DFT results

compound  space group  case  method  remark  result
antifluorite Mg2Sn  Fm-3m  neutral Mg interstitial, 24-atom cell  SCAN  -  electronic DOS in a window of about ±0.4 eV centered on the Fermi energy 0.176 states/eV per atom
ScTaInC  P-6m2  neutral O in an interstitial position, 32 atoms per supercell  PBE  -  electronic DOS in a window of about ±0.4 eV centered on the Fermi energy 0.326 states/eV per atom
SrAuSi3  I4mm  Pd replacing Au, 1 out of 5  PBE  -  electronic DOS in a window of about ±0.4 eV centered on the Fermi energy 0.310 states/eV per atom
TaWMo2S8  P3m1  -  GFN1-xTB (tight binding)  doubtful: it relaxed to a cell whose proportions differ from the given one's by over 8%  electronic DOS in a window of about ±0.4 eV centered on the Fermi energy 0.247 states/eV per atom; GH 26.32 GPa; Young's modulus (Voigt–Reuss–Hill average) 68.57 GPa; elastic modulus C11 163.0 GPa; elastic modulus C12 44.04 GPa; elastic modulus C13 12.96 GPa